Calculations on the reaction H(surface) + HBr(g) → Br(surface) + H2(g) on Ge(100) 2×1 with both atoms of every dimer bearing one H, and Br in place of 6.3 H per nm² (surface area of 1.28 nm² per cell) with HSE06//r2SCAN+rVV10 (remark: r2SCAN+rVV10 missed its lab check on metals) yield a coverage-averaged reaction energy, 0 → this coverage of -0.58 eV and a mean energy change of the reaction on going from 4.7 nm⁻² to this coverage of -0.47 eV.